Calculated properties

formula & space group & case & functional & result \\
\hline
Sc2ZrGaC & P4/mmm & - & SCAN+rVV10 & density of states within about 0.2 eV of the Fermi level 0.375 states/eV per atom \\
TiAuSi₂ & P4/mmm, No. 123 & same cell size and shape as TiAuAl₂ & GGA-PBEsol & density of states within about 0.2 eV of the Fermi level 0.579 states/eV per atom; mean Fermi velocity 4.389 10⁵ m/s; Drude plasma energy (mean over directions) 5.201 eV; Drude plasma energy (in the basal plane) 4.872 eV; Drude plasma energy (along c) 5.804 eV; resistivity times mean free path, ρλ (mean over directions) 11.04 10⁻¹⁶ Ω m² \\